First-principles data

r2SCAN+rVV10 run on perovskite SrTiO3 with 1 Pb for Sr in 8 formula units, stress-free (remark: not checked against measurements) finished: energy relative to 0.875 perovskite SrTiO3 + 0.125 perovskite PbTiO3 = 9.4 meV per formula unit